rev-vdW-DF2//r2SCAN+rVV10 predicts that a neutral S atom on As's site in β phase of the clean GaAs(001)-c(4×4) surface (1.28 nm² cell) (remark: r2SCAN+rVV10 missed its lab check; includes a rearrangement of the surface; may include the trapping of the dopant's carrier) has a segregation energy from the eighth atomic layer to the second atomic layer (a fourfold site next to two anions) (negative if favourable) of 0.01 eV and a segregation energy from the eighth atomic layer to the second atomic layer (a threefold site next to one anion) (negative if favourable) of -0.42 eV.